Calculated properties

HSE06+BSE run on SnCaCl4 [C2/m], lattice parameters set to CaSnBr4 values finished: lowest direct exciton binding energy = 0.872 eV, first bright exciton energy E_X = 3.217 eV, real part of the complex refractive index at 589 nm with excitonic effects = 2.066
sX-LDA run on Zr3HfN [Pm-3m] finished: calculated bandgap energy = 0.0 eV